{"formula": "beta-Si3N4", "case": "In replacing Si (InSi), charge state -3, In relaxed off-center, resembling an interstitial–vacancy pair", "xc": "PBEsol (partly with r²SCAN force constants) + T-matrix", "remark": "not checked against measurements; the defect's scattering is probably a little low; a charged defect's resonance can depend on the cell's size; this method makes the pure crystal's conductivity far too high", "lowest resonance frequency in phonon scattering from the phase shifts, including broad resonances [THz]": 2.5}